Calculated properties

formula; theory; d(Sc–Si) of the new bond in the first product [Å]; Mayer bond index for the Sc-Si bond formed in the first product; net atomic charge of Sc in the first product by Hirshfeld partitioning [e]; r(H–C) for the bond formed in the second product [Å]; Mayer bond order of the second product's new hydrogen–carbon bond
the gas-phase silylation ScCp3 + SiH4 → Sc(SiH3)Cp2 + CpH; ωB97X-D3(BJ); 2.69; 0.87; 0.39; 1.11; 0.92